Simulation summary

| formula | space group | case | theory | result |
|---|---|---|---|---|
| monoclinic Cs3Tb2DyS6 | C2/m | Mg-for-Tb substitution (Mg(Tb)) | r2SCAN+rVV10 with HSE06 band edges | zero phonon line (electron capture at charge 0) 2.35 eV; relaxation energy (electron capture at charge 0) 0.81 eV; mean phonon energy (electron capture at charge 0) 25 meV; lower bound on the Huang Rhys factor (electron capture at charge 0) 32.3; classical barrier to nonradiative capture (electron capture at charge 0) 0.73 eV; emission peak if radiative (electron capture at charge 0) 1.54 eV |
| rhombohedral thallium bismuth sulfide | R-3m | - | r2SCAN+rVV10 with HSE06 band edges | p type limit above valence band -0.27 eV; n type limit below conduction band -0.16 eV |